DFT results

amorphous Al2O3 with 7.2 OH per nm², reaction O-H* + MoOCl4 → O-MoOCl3* + HCl at a full inhibitor layer of ethanol (bound by EtOH + OH* → C2H5O* + H2O; 5.4 per nm²), 1.11 nm² cell, gas at 10 Pa
functional: transition-state theory on rev-vdW-DF2//r²SCAN+rVV10
remark: not checked against measurements; an unconfirmed saddle; one patch of a glass that a learned potential made; the slab has a lower form; with estimated vibrations
log10 of the first-order rate constant for reaction of the adsorbed species, in s⁻¹, at 400 °C: 8.8